First-principles data

rutile tin dioxide, Zn at the Sn position neighboring F at the O position, charge 0, spin 1/2, about Cs symmetry, nucleus: Sn with 6 O at 1.99 to 2.16 Å, 2.16 Å from the atom with the most spin by PBEsol on HSE06 geometries (remark: the isotropic part lacks core polarization) -> a_iso(¹¹⁹Sn) 162 MHz, ¹¹⁹Sn dipolar hyperfine coupling T (A∥ = a_iso + 2T) 4.41 MHz